Computed values

Formula & Symmetry & Case & Method & Result \\
\hline
Sc7Ga3N2 & Cmmm & - & optB88-vdW & density of states within about 0.4 eV of the Fermi level 0.505 states/eV per atom \\
FeCo4Ga3 & R-3m & Ni substitutional on Co (8-fold site), 1 in 16 & optPBE-vdW & density of states within about 0.4 eV of the Fermi level 0.598 states/eV per atom; spin polarisation near the Fermi level -2.17 %; net spin moment of the cell 21.5 μB; largest spin moment on one atom 2.729 μB \\
UPdGa & P-62m & Zn substitutional on Pd (next to 6 Ga and 3 U), 16.7% Zn & PBEsol & density of states within about 0.4 eV of the Fermi level 1.887 states/eV per atom; spin polarisation near the Fermi level 69.13 %; net spin moment of the cell 13.69 μB; largest spin moment on one atom 1.992 μB \\
Ba2La4As3N2 & I4/mmm & - & PBEsol & density of states within about 0.4 eV of the Fermi level 0.270 states/eV per atom \\